| crystal | system | method | remark | Cl 2p3/2 core-electron binding energy (CEBE) from the adsorbate-free substrate's vacuum level on a scale anchored to one measured line [eV] |
|---|---|---|---|---|
| Al2O3(0001) (α phase, clean surface) | Cl atom (bonded to Al of the surface) of reacted SiMeCl3 (split into CH3Cl2Si (on Al and O) and Cl (on Al)), coverage 0.73 per nm² | HSE06 ΔSCF on r²SCAN+rVV10 geometries | its lab check passed, but had no case like this; other products may be lower | 202.97 |